an orthorhombic NaAgN₂O₄(100) slab [Fdd2] (slab thickness = 9.6 Å) was studied in GGA-PBEsol, where its mean distance to the nearest neighbour equals 1.507 Å, its distance between the film's outermost nuclei equals 8.481 Å and its shortest distance between two atoms equals 1.244 Å.
A Pt substitutional on Rh in cubic RhCo₇ [Fm3̄m] (substituted fraction x = 1/4) was studied in r²SCAN, where its lattice constant a equals 7.154 Å, its mean distance from the doped site to its 12 nearest neighbours equals 2.542 Å and its change in volume per atom equals 0.341 %.
Neutral antisite Au on the Bi sublattice in tetragonal MgAu₅Bi [P4/mmm] (28-atom supercell) was studied in r²SCAN, where its density of states within about 0.4 eV of the Fermi level equals 0.343 states/eV per atom.
monoclinic Ba₅CaSi₁₂ [C2/m] (large pair separation) was studied in GGA-PBEsol, where its density of states within about 0.4 eV of the Fermi level equals 0.531 states/eV per atom.
Within HSE, monoclinic MgCd₂Se₃ [C2/m] is found to have a volume of 22.2 Å³ per atom.
The (100) surface of LaNiAgSi2 [P4/nmm] (6.3 Å film) was studied in LDA (remark: doubtful), where its density of states within about 0.2 eV of the Fermi level equals 0.759 states/eV per atom.
Within r2SCAN+D3(BJ)-ATM, monoclinic Ba₂ThCu₂Se₅ [C2/m] is found to have a volume of 26.4 Å³ per atom.
monoclinic CaAl₂O₄ [P2₁/m] was studied in HSEsol, where its theoretical smallest direct gap equals 6.771 eV.
Within GAM, a neutral Rh self-interstitial in rhombohedral Sr₃Rh₂Cu [R3̄c] (24-atom supercell) is found to have a density of states within about 0.4 eV of the Fermi level of 0.827 states/eV per atom.
Within LDA, a tetragonal LaSc₂Al₃(110) slab [P4/mmm] (slab thickness = 4.9 Å) is found to have a work function of 3.29 eV.
A Sn substitutional on Tl in rhombohedral Li₂AgTlCl₆ [R3] (substituted fraction x = 1/4) was studied in HSE (remark: doubtful: a missing or small moment may come from starting with too little spin, or none), where its substitution energy equals -0.38 eV.
A (100) thin film of CoSe₂ (about 9 Å thick, with tellurium in place of the outermost selenium) was studied in r²SCAN, where its density of states within about 0.2 eV of the Fermi level equals 0.588 states/eV per atom.
Within TM, hexagonal BaAu₃Ga₂ [P6/mmm] (remark: doubtful) is found to have a density of states within about 0.4 eV of the Fermi level of 0.528 states/eV per atom.
orthorhombic La₂Co₅B₄ [Fmmm] was studied in GGA-PBEsol, where its density of states within about 0.4 eV of the Fermi level equals 0.475 states/eV per atom.
Within r²SCAN, a Cu substitutional on Fe in orthorhombic Mn₂FeCo [Pmm2] (substituted fraction x = 1/8) is found to have a density of states within about 0.4 eV of the Fermi level of 1.135 states/eV per atom.
monoclinic Ti₂GeO₆ [C2/c] was studied in MACE-MPA-0 (machine-learned potential) (remark: without LO-TO splitting), where its highest zone-center phonon equals 916 cm⁻¹.
Within r²SCAN, tetragonal YAu₄Ag₂ [I4/mmm] is found to have a density of states within about 0.4 eV of the Fermi level of 0.431 states/eV per atom.
a trigonal BeCdZnTe₃(112̄0) slab [P3m1] (slab thickness = 6.4 Å) was studied in mBEEF, where its electron affinity equals 3.71 eV.
rhombohedral Ti₈PbO₉ [R3m] (middle dopant pair) was studied in HISS (remark: doubtful: it includes the strain energy of another functional's geometry), where its interaction energy of the pair (negative for attraction) equals -1.067 eV.
A Hf substitutional on Y in CsCl-type YIn (substituted fraction x = 1/16) was studied in MACE-MPA-0 (machine-learned potential), where its substitution energy equals 1.30 eV.
The (010) surface of CsRbAuP [Ama2] (19.0 Å film) was studied in GGA-PBEsol, where its ionization energy equals 2.00 eV.
A Pb substitutional on Cd in tetragonal ordered Cd₀.₅Hg₀.₅Te [I4̄2d] (substituted fraction x = 1/8) was studied in r²SCAN (remark: doubtful), where its substitution energy equals 0.80 eV.
tetragonal NaAgZnSnS₄ [I4̄] was studied in MS-PBEl (remark: doubtful), where its hole mass (harmonic mean over directions) equals 0.659 m_e.
A Bi substitutional on Ti in monoclinic K₂HTiF₇ [P2₁/m] (substituted fraction x = 1/4) was studied in LDA (remark: doubtful: it includes the strain energy of another functional's geometry), where its substitution energy equals 8.69 eV.
Ti substituting for Ta in TaNi3 [Pm-3n] (1 in 8) was studied in r²SCAN, where its substitution energy equals -0.08 eV.
A neutral La-on-Ru antisite in La2RuAgC [P4/mmm] (30-atom cell) was studied in r²SCAN, where its mean outward shift of the defect site's first shell of neighbours equals 0.340 Å and its largest shift of a host atom equals 0.340 Å.
A Cr substitutional on Ga in α-AgGaO₂ [R3̄m] (14.3% Cr substitution) was studied in GGA-PBEsol (remark: doubtful: two programs disagree under PBEsol), where its largest spin moment on one atom equals 2.353 μB.
Within HSE, a hexagonal AuInBi(112̄0) slab [P6₃mc] (slab thickness = 6.7 Å) (remark: doubtful: it includes the strain energy of another functional's geometry) is found to have a surface energy of 0.43 J/m².
Neutral antisite Sn on the Au sublattice in orthorhombic Ni₅AuSn₂ [Ama2] (48-atom cell, chemical potentials of the pure elements) was studied in GGA-PBEsol, where its formation energy equals 0.45 eV.
The (100) surface of ZrTiAs2Te2 [Imm2] (3.6 Å film) was studied in r²SCAN (remark: doubtful: it includes the strain energy of another functional's geometry), where its surface energy equals 0.65 J/m².
orthorhombic Al₇BSb₈ [Imm2] was studied in PET-OMat-S (machine-learned potential), where its longitudinal speed of sound in a polycrystal equals 4.262 km/s, its transverse speed of sound in a polycrystal equals 2.200 km/s and its elastic Debye temperature equals 235.5 K.
Within r2SCAN+SOC, an orthorhombic SrCaPdGa(010) slab [Amm2] (slab thickness = 10.9 Å) (remark: doubtful: it includes the strain energy of another functional's geometry) is found to have a surface energy of 0.76 J/m².